crystal & symmetry & theory & result \\
\hline
Rb4AuI2Br & P2/m & r2SCAN+rVV10 & principal component of the electric field gradient at the gold site -1.69 ×10²¹ V/m²; gold electric field gradient (EFG) asymmetry parameter 0.22; modulus of the gold nuclear quadrupole coupling e²Qq/h 22.3 MHz; position of the highest-frequency peak in the gold NQR spectrum 11.3 MHz \\
IrSe2F & P3m1 & r2SCAN+rVV10 & principal component of the electric field gradient at the iridium site 18.2 ×10²¹ V/m²; iridium electric field gradient (EFG) asymmetry parameter 0.00; modulus of the iridium nuclear quadrupole coupling e²Qq/h 358 MHz; position of the highest-frequency peak in the iridium NQR spectrum 179 MHz \\
Ba2RhIrZn6 & R-3m & r2SCAN & principal component of the electric field gradient at the iridium site 9.99 ×10²¹ V/m²; iridium electric field gradient (EFG) asymmetry parameter 0.00; modulus of the iridium nuclear quadrupole coupling e²Qq/h 197 MHz; position of the highest-frequency peak in the iridium NQR spectrum 98.5 MHz \\
NaCeAu2P2 & P-3m1 & r2SCAN & principal component of the electric field gradient at the gold site 51.0 ×10²¹ V/m²; gold electric field gradient (EFG) asymmetry parameter 0.00 \\
BaPt6Ga12 & R-3m & r2SCAN & principal component of the electric field gradient at the barium site 0.87 ×10²¹ V/m²; modulus of the barium nuclear quadrupole coupling e²Qq/h 4.99 MHz; position of the highest-frequency peak in the barium NQR spectrum 2.49 MHz; principal component of the electric field gradient at the platinum site -4.02 ×10²¹ V/m²; platinum electric field gradient (EFG) asymmetry parameter 0.16 \\
V2AuAl & I4/mmm & r2SCAN & principal component of the electric field gradient at the gold site -26.1 ×10²¹ V/m²; gold electric field gradient (EFG) asymmetry parameter 0.00 \\
Mg2Ir2Sn & C2/c & r2SCAN & principal component of the electric field gradient at the iridium site -20.4 ×10²¹ V/m²; iridium electric field gradient (EFG) asymmetry parameter 0.26 \\
lanthanum platinum bismuthide & P6_3mc & r2SCAN+rVV10 & principal component of the electric field gradient at the platinum site 19.9 ×10²¹ V/m²; platinum electric field gradient (EFG) asymmetry parameter 0.00 \\
CaIrAuGa2 & P4/nmm & r2SCAN & principal component of the electric field gradient at the iridium site -5.65 ×10²¹ V/m²; iridium electric field gradient (EFG) asymmetry parameter 0.00 \\
Pb6HgCl12 & R-3 & r2SCAN+rVV10 & principal component of the electric field gradient at the mercury site 3.73 ×10²¹ V/m²; mercury electric field gradient (EFG) asymmetry parameter 0.00; modulus of the mercury nuclear quadrupole coupling e²Qq/h 34.9 MHz; position of the highest-frequency peak in the mercury NQR spectrum 17.4 MHz \\
ZrPtSb & Pnma & r2SCAN & principal component of the electric field gradient at the platinum site -9.08 ×10²¹ V/m²; platinum electric field gradient (EFG) asymmetry parameter 0.22 \\
Ni8Pt2Zn & C2/m & r2SCAN & principal component of the electric field gradient at the platinum site 4.29 ×10²¹ V/m²; platinum electric field gradient (EFG) asymmetry parameter 0.99 \\